First-principles data

Crystal  Symmetry  Case  Theory  V/N [Å3/atom]
MgRuCo2C  P4/mmm, tetragonal  +3% biaxial strain in the (001) plane  GGA-PBEsol  12
InAlSbAs  P3m1  -  SCAN  29